At the PBEsol level, PtCu$_3$Al$_8$ (space group C222) (under biaxial strain of -1.5% in the (001) plane) shows a d$_{max}$ from Pt to its first coordination shell of 2.620 Å and a perpendicular strain ε$_⊥$ along the (001) normal of 1.188 %.